Calculated properties

r²SCAN gives Mn₃S₆Tl₂ (space group C2/m) a bare plasma frequency ωpl of 2.37 eV, a Fermi velocity vF (rms) of 3.51 ×10⁵ m/s, a product of electrical resistivity ρ and carrier mean free path λ of 32.6 ×10⁻¹⁶ Ω m², a minimum unscreened plasma frequency of 1.89 eV, a largest principal plasma frequency of 2.94 eV and a ρλ product along the best axis of 22.9 ×10⁻¹⁶ Ω m².
r²SCAN predicts that Mn₂Pd₉Ta (space group P4/mmm) has a bare plasma frequency ωpl of 3.63 eV, a Fermi velocity vF (rms) of 3.82 ×10⁵ m/s, a product of electrical resistivity ρ and carrier mean free path λ of 16.4 ×10⁻¹⁶ Ω m², a minimum unscreened plasma frequency of 2.15 eV, a largest principal plasma frequency of 4.18 eV and a ρλ product along the best axis of 13.0 ×10⁻¹⁶ Ω m².
r²SCAN predicts that NiTaV (space group Amm2) has a bare plasma frequency ωpl of 2.01 eV, a Fermi velocity vF (rms) of 1.64 ×10⁵ m/s, a product of electrical resistivity ρ and carrier mean free path λ of 21.2 ×10⁻¹⁶ Ω m², a minimum unscreened plasma frequency of 1.73 eV, a largest principal plasma frequency of 2.33 eV and a ρλ product along the best axis of 17.0 ×10⁻¹⁶ Ω m².
r²SCAN predicts that Ru₂Si₂Tm (space group I4/mmm) has a bare plasma frequency ωpl of 4.74 eV, a Fermi velocity vF (rms) of 5.81 ×10⁵ m/s, a product of electrical resistivity ρ and carrier mean free path λ of 13.2 ×10⁻¹⁶ Ω m², a minimum unscreened plasma frequency of 4.32 eV, a largest principal plasma frequency of 5.48 eV and a ρλ product along the best axis of 9.91 ×10⁻¹⁶ Ω m².
r²SCAN gives As₆NiRh (space group C2/m) a bare plasma frequency ωpl of 2.27 eV, a Fermi velocity vF (rms) of 3.02 ×10⁵ m/s, a product of electrical resistivity ρ and carrier mean free path λ of 31.7 ×10⁻¹⁶ Ω m², a minimum unscreened plasma frequency of 2.02 eV, a largest principal plasma frequency of 2.40 eV and a ρλ product along the best axis of 26.7 ×10⁻¹⁶ Ω m².
r²SCAN gives Al₄GaRhSc (space group P4/mmm) a bare plasma frequency ωpl of 4.91 eV, a Fermi velocity vF (rms) of 7.43 ×10⁵ m/s, a product of electrical resistivity ρ and carrier mean free path λ of 15.6 ×10⁻¹⁶ Ω m², a minimum unscreened plasma frequency of 4.16 eV, a largest principal plasma frequency of 5.25 eV and a ρλ product along the best axis of 13.7 ×10⁻¹⁶ Ω m².
r²SCAN predicts that GaMg₁₄Zn (space group P-6m2) has a bare plasma frequency ωpl of 5.62 eV, a Fermi velocity vF (rms) of 8.60 ×10⁵ m/s, a product of electrical resistivity ρ and carrier mean free path λ of 14.1 ×10⁻¹⁶ Ω m², a minimum unscreened plasma frequency of 5.49 eV, a largest principal plasma frequency of 5.88 eV and a ρλ product along the best axis of 13.1 ×10⁻¹⁶ Ω m².
r²SCAN gives Mn₂Pd₈Ti (space group C2/m) a bare plasma frequency ωpl of 2.42 eV, a Fermi velocity vF (rms) of 2.75 ×10⁵ m/s, a product of electrical resistivity ρ and carrier mean free path λ of 27.2 ×10⁻¹⁶ Ω m², a minimum unscreened plasma frequency of 1.92 eV, a largest principal plasma frequency of 2.83 eV and a ρλ product along the best axis of 21.6 ×10⁻¹⁶ Ω m².
r²SCAN gives Au₄Ca₂Ga₃Ge (space group P-4m2) a bare plasma frequency ωpl of 5.08 eV, a Fermi velocity vF (rms) of 7.47 ×10⁵ m/s, a product of electrical resistivity ρ and carrier mean free path λ of 15.0 ×10⁻¹⁶ Ω m², a minimum unscreened plasma frequency of 2.32 eV, a largest principal plasma frequency of 6.00 eV and a ρλ product along the best axis of 10.9 ×10⁻¹⁶ Ω m².
r2SCAN+rVV10 gives Ag₇Br₁₂Rb (space group Im-3) a bare plasma frequency ωpl of 1.88 eV, a Fermi velocity vF (rms) of 2.08 ×10⁵ m/s, a product of electrical resistivity ρ and carrier mean free path λ of 31.4 ×10⁻¹⁶ Ω m² and a current spin polarization of -23 %.
r²SCAN predicts that Au₂BaGeIn (space group P4/nmm) has a bare plasma frequency ωpl of 4.58 eV, a Fermi velocity vF (rms) of 6.48 ×10⁵ m/s, a product of electrical resistivity ρ and carrier mean free path λ of 16.3 ×10⁻¹⁶ Ω m², a minimum unscreened plasma frequency of 4.09 eV, a largest principal plasma frequency of 4.81 eV and a ρλ product along the best axis of 14.2 ×10⁻¹⁶ Ω m².
r²SCAN predicts that RhIr (space group C2/m) has a bare plasma frequency ωpl of 7.72 eV, a Fermi velocity vF (rms) of 5.07 ×10⁵ m/s, a product of electrical resistivity ρ and carrier mean free path λ of 4.52 ×10⁻¹⁶ Ω m², a minimum unscreened plasma frequency of 7.28 eV, a largest principal plasma frequency of 8.24 eV and a ρλ product along the best axis of 3.75 ×10⁻¹⁶ Ω m².
r2SCAN+rVV10 predicts that B1 BiLa has a bare plasma frequency ωpl of 1.03 eV, a Fermi velocity vF (rms) of 4.28 ×10⁵ m/s and a product of electrical resistivity ρ and carrier mean free path λ of 209 ×10⁻¹⁶ Ω m².
r²SCAN gives La2Pt4CuGe3 (space group P-4m2) a bare plasma frequency ωpl of 4.14 eV, a Fermi velocity vF (rms) of 5.62 ×10⁵ m/s, a product of electrical resistivity ρ and carrier mean free path λ of 16.8 ×10⁻¹⁶ Ω m², a minimum unscreened plasma frequency of 2.63 eV, a largest principal plasma frequency of 4.71 eV and a ρλ product along the best axis of 12.7 ×10⁻¹⁶ Ω m².
r²SCAN gives CaIn₃Pd₄ (space group P4/mmm) a bare plasma frequency ωpl of 6.55 eV, a Fermi velocity vF (rms) of 8.93 ×10⁵ m/s, a product of electrical resistivity ρ and carrier mean free path λ of 10.5 ×10⁻¹⁶ Ω m², a minimum unscreened plasma frequency of 6.27 eV, a largest principal plasma frequency of 6.68 eV and a ρλ product along the best axis of 10.2 ×10⁻¹⁶ Ω m².
r²SCAN gives Hf2PdSi2 (space group P4/mbm) a bare plasma frequency ωpl of 2.88 eV, a Fermi velocity vF (rms) of 3.83 ×10⁵ m/s, a product of electrical resistivity ρ and carrier mean free path λ of 26.4 ×10⁻¹⁶ Ω m², a minimum unscreened plasma frequency of 2.63 eV, a largest principal plasma frequency of 3.00 eV and a ρλ product along the best axis of 23.4 ×10⁻¹⁶ Ω m².